crystal; space group; theory; result
Ba5Au6; Cmmm; DFT (r2SCAN); "interband part of Im ε(ω) at a photon energy of 3 eV 6.4; interband part of Im ε(ω) at a photon energy of 5 eV 4.9"
Ta3PtN; P2_1/m; DFT (r2SCAN); "interband part of Im ε(ω) at a photon energy of 3 eV 19; interband part of Im ε(ω) at a photon energy of 5 eV 11"
Ca4MgZnGa2; R-3m; DFT (r2SCAN); "interband part of Im ε(ω) at a photon energy of 0.5 eV 96; interband part of Im ε(ω) at a photon energy of 0.75 eV 49; interband part of Im ε(ω) at a photon energy of 1 eV 20; interband part of Im ε(ω) at a photon energy of 1.25 eV 14; interband part of Im ε(ω) at a photon energy of 1.5 eV 14; interband part of Im ε(ω) at a photon energy of 2 eV 13"
Mn3CP; Cmcm; DFT (r2SCAN); "interband part of Im ε(ω) at a photon energy of 3 eV 15; interband part of Im ε(ω) at a photon energy of 5 eV 9.4"
Pt4B; R-3m; DFT (r2SCAN); "interband part of Im ε(ω) at a photon energy of 0.5 eV 113; interband part of Im ε(ω) at a photon energy of 0.75 eV 77; interband part of Im ε(ω) at a photon energy of 1 eV 43; interband part of Im ε(ω) at a photon energy of 1.25 eV 29; interband part of Im ε(ω) at a photon energy of 1.5 eV 21; interband part of Im ε(ω) at a photon energy of 2 eV 14"
Eu3O(OH)4; P-3m1; r2SCAN+rVV10; "interband part of Im ε(ω) at a photon energy of 3 eV 1.9; interband part of Im ε(ω) at a photon energy of 5 eV 0.70"
MgTi5Mn4; P4/mmm; DFT (r2SCAN); "interband part of Im ε(ω) at a photon energy of 3 eV 22; interband part of Im ε(ω) at a photon energy of 5 eV 9.1"
La2YScS4; P2/m; DFT (r2SCAN); "interband part of Im ε(ω) at a photon energy of 3 eV 1.8; interband part of Im ε(ω) at a photon energy of 5 eV 5.3"